DFT results

alpha-alumina, Zr$_\text{Al}$-La$_\text{Al}$ pair, charge 0, spin 1/2, about C3 symmetry, nucleus: Al with 6 O at 1.83 to 2.00 Å, 2.89 Å from the atom with the most spin, mean of 3 alike | DD-PBE0 on HSE06 geometries (remark: the isotropic part lacks core polarization) | ²⁷Al isotropic hyperfine coupling constant 4.07 MHz | ²⁷Al dipolar hyperfine coupling b (A$_{∥}$ = a$_{iso}$ + 2b) 0.49 MHz
w-aluminum nitride, Zn$_\text{Al}$-Be$_\text{Al}$ pair, charge +1, spin 3/2, about Cs symmetry, nucleus: Al with 4 N at 1.87 to 1.90 Å, 1.89 Å from the atom with the most spin, mean of 2 alike | PBEsol on HSE06 geometries (remark: a lower, rearranged state exists; a state with opposed spins is lower; the ground state is unsure; not a gapped ground state in this method; the isotropic part lacks core polarization) | ²⁷Al isotropic hyperfine coupling constant -7.38 MHz | ²⁷Al dipolar hyperfine coupling b (A$_{∥}$ = a$_{iso}$ + 2b) 0.31 MHz